DFT results

[DFT (r2SCAN)] Cu2Ir2W3Mo in C222, #21: density of states within about 0.4 eV of the Fermi level = 0.885 states/eV per atom, highest zone-centre vibration of the computed cell = 228.4 cm⁻¹, energy of mixing from W2IrCu and Mo2IrCu in the I4/mmm structure = -3.059 meV/atom
[PBEsol+SOC] PdMn in P4/mmm, #123: density of states within about 0.4 eV of the Fermi level = 0.552 states/eV per atom, largest spin moment on one atom = 3.631 μB, largest orbital moment on one atom, in size = 0.011 μB [measured: PdMn (CuAuI type, P4/mmm): ordered moment = 4.4 μB (for Mn, 298 K, neutron diffraction)]
[DFT-LDA] Sb3Al3N2As4 in P3m1, #156: density of states within about 0.4 eV of the Fermi level = 0.351 states/eV per atom
[WC] CoCN2 in R-3m, #166: density of states within about 0.4 eV of the Fermi level = 0.567 states/eV per atom
[TASK] Hg3MgO4 in Cmmm, #65: density of states within about 0.4 eV of the Fermi level = 0.101 states/eV per atom
[r²SCAN+D3(BJ)] InAg8Au2Sb in C2/m, #12, under 5 GPa pressure (remark: doubtful): density of states within about 0.4 eV of the Fermi level = 0.226 states/eV per atom
[optB86b-vdW] Ti5HfN6 in P-6m2, #187: density of states within about 0.4 eV of the Fermi level = 0.377 states/eV per atom
[hybrid DFT (HSE06)] La2PdIrIn4 in Amm2: density of states within about 0.4 eV of the Fermi level = 0.483 states/eV per atom, shear modulus (Hill average) = 30.61 GPa, Young's modulus (Hill average) = 81.76 GPa, highest zone-centre vibration of the computed cell = 153.6 cm⁻¹, energy of mixing from LaIrIn2 and LaPdIn2 in the Cmcm structure = 7.392 meV/atom, Poisson's ratio (Hill average) = 0.336
[rMS-RPBEl] Ta3WN4 in P-6m2: density of states within about 0.4 eV of the Fermi level = 0.299 states/eV per atom
[HISS] Mo9W2Nb in Immm, #71, (010) in-plane biaxial strain of +1.5%: density of states within about 0.4 eV of the Fermi level = 0.390 states/eV per atom, mean in-plane stress, positive in tension = 7.030 GPa
[DFT (PBEsol)] CdMgBaGe2 in F222, #22: density of states within about 0.4 eV of the Fermi level = 0.363 states/eV per atom, highest zone-centre vibration of the computed cell = 236.7 cm⁻¹, energy of mixing from BaMg2Ge2 and BaCd2Ge2 in the I4/mmm structure = -13.17 meV/atom
[DFT-LDA] AuRh4 in I4/m, #87: density of states within about 0.4 eV of the Fermi level = 1.512 states/eV per atom